Simulation summary

Q: What does r2SCAN+rVV10 give for the (001) surface plane of PdBa2O2Cl2 in I4/mmm?
A: The work function is 5.75 eV.